Zr3As2N2 (P-3m1, No. 164) / PBEsol / net magnetic moment μ 0.00 Bohr magnetons per atom
Ga2Ir4CsGe2 (I4/mmm, No. 139) / r2SCAN+rVV10 / net magnetic moment μ 0.00 Bohr magnetons per atom
Ti2NiCuBa4O12 (C2/m, No. 12) / r2SCAN / net magnetic moment μ 0.00 Bohr magnetons per atom
rhombohedral Co7La2 / r2SCAN / net magnetic moment μ 1.07 Bohr magnetons per atom; vs lab value: Co7La2 (P63/mmc): saturation moment per atom = 0.733 μB
LaYO2F2 (R3m) / HSE06 / net magnetic moment μ 0.00 Bohr magnetons per atom
Cu2LiKSi4O10F2 (C2/m, No. 12) / r2SCAN+U / net magnetic moment μ 0.00 Bohr magnetons per atom
Al5LiSb4Te2 (Cm, No. 8) / r2SCAN+rVV10 / net magnetic moment μ 0.00 Bohr magnetons per atom
Hf3BaSb4 (Fmmm, No. 69) / r2SCAN+rVV10 / net magnetic moment μ 0.00 Bohr magnetons per atom
Al8Pt4LiK (R-3m, No. 166) / r2SCAN / net magnetic moment μ 0.00 Bohr magnetons per atom
ScTlO2 (R-3m, No. 166) / HSE06 / net magnetic moment μ 0.00 Bohr magnetons per atom
Os10Ta3Zr2Sc5 (R3m, No. 160) / r2SCAN / net magnetic moment μ 0.00 Bohr magnetons per atom
V2SnBr6 (P-1, No. 2) / r2SCAN+rVV10 / net magnetic moment μ 0.00 Bohr magnetons per atom
NiCo2Mn2GeSb (Pmn2_1, No. 31) / r2SCAN / net magnetic moment μ 1.31 Bohr magnetons per atom
FeNi7O8 (I4/mmm, No. 139) / r2SCAN+U / net magnetic moment μ 0.12 Bohr magnetons per atom
Mg4ZnO5 (P-1) / r2SCAN / net magnetic moment μ 0.00 Bohr magnetons per atom
MgVSi2O6 (C2/c) / r2SCAN / net magnetic moment μ 0.00 Bohr magnetons per atom